Calculated properties

yttrium aluminum nitride (Y$_{9}$Al$_{3}$N$_{2}$) (space group P-3m1) by TM → density of electronic states g(E) within roughly 0.4 eV on either side of the Fermi level 0.698 states/eV per atom